Within r²SCAN, of the electrons alone, at long wavelengths, monoclinic GaK<sub>3</sub>S<sub>3</sub> [P2<sub>1</sub>/c] is found to have an optical anisotropy Δn of 0.039 and a refr. index of 1.814.
Within r²SCAN, GdTiO3 [Pnma] is found to have a bulk modulus B of 193 GPa.
Within PBEsol, with HSE06's band energies, monoclinic ordered In<sub>0.5</sub>Ga<sub>0.5</sub>AlO<sub>3</sub> [C2/c] is found to have a share of electron resistivity from LA and TA phonon scattering (nearest 5%) of 0.00 %, an electron transport relaxation time τ<sub>e</sub> of 25 fs, a best-axis electron mobility from a full-matrix-element calculation of 130 cm² V⁻¹ s⁻¹, an absolute value of the Seebeck coefficient S at n = 10¹⁸ cm⁻³ (n-type, same model) of 320 uV/K, an electron density-of-states effective mass (HSE06) of 0.36 m_e and a p-type Seebeck coefficient magnitude predicted by that model for 10¹⁸ carriers/cm³ of 600 uV/K.
rhombohedral MgO<sub>6</sub>Ti<sub>2</sub>Zn [R3] was studied in r²SCAN, where its ν of the most intense IR absorption equals 534 cm-1, its IR intensity of the strongest mode equals 2755 km/mol per formula unit, its total IR intensity per unit volume equals 113.71 km/mol per Å³, its relative contribution of the strongest band to the total infrared intensity equals 24 % and its maximum zone-center phonon frequency without the nonanalytic correction equals 710 cm-1.